DFT results

* hydroxylated TiO2 (anatase) (001), 4.7 terminal OH/nm^2, reaction O-H* + O-Ti(OH)3* → (O)2Ti(OH)2* + H2O (condensation; following O-H* + TiCl4 → O-TiCl3* + HCl and then O-TiCl3* + H2O → O-TiCl2(OH)* + HCl and then O-TiCl2(OH)* + H2O → O-TiCl(OH)2* + HCl and then O-TiCl(OH)2* + H2O → O-Ti(OH)3* + HCl; the grafted Ti is bonded to two O of the surface), surface cell area 1.28 nm²: rev-vdW-DF2//r2SCAN+rVV10 (remark: not checked against measurements) reaction energy to the separated products 1.72 eV, reaction energy to separated products at the most favourable site found 0.43 eV, ΔE_r to the adsorbed product state, prior to desorption 0.29 eV, desorption energy E_des (gaseous product) 1.42 eV
* Si(100)-(2×1):F with one F on each dimer atom, etch step (*Si)2(*SiF)SiF + F(g) → (*Si)(*SiF)SiF2 + *Si• (F• breaking the Si-Si back bond; biaxially strained by -2%), surface unit cell of 1.14 nm²: rev-vdW-DF2//r2SCAN+rVV10 (remark: not checked against measurements; its electronic state is in doubt) ΔE_rxn (separated reactants → product) -3.98 eV, energy change of reaction from isolated reactants to product, best site found -3.92 eV
* AlN(0001) with co-adsorbed H on surrounding sites, reaction Ga(C2H5)3(g) + NH2* → NH(Ga(C2H5)2)* + C2H6(g) (exchange with a surface group; the two bonds swap partners) at a surface Al atom, 3/4 ML H, with an H-terminated Al neighbour, 1.00 nm² supercell: RPBE//r2SCAN+rVV10 (remark: not checked against measurements; the surface rearranged as it relaxed) energy of reaction between isolated reactants and isolated products -0.26 eV, ΔE_rxn from the separated reactants to the adsorbed products, prior to desorption -0.07 eV, desorption energy E_des (gaseous product) -0.19 eV
* the reaction CH3OH* → CH3* + OH* on Mo(110) precovered with 5.3 Cl per nm², 1.12 nm² cell: r2SCAN+rVV10//rev-vdW-DF2 (remark: not checked against measurements; the layer rearranges into a higher form than its reference, and a lower one may exist) ΔE_rxn (species adsorbed separately) -1.33 eV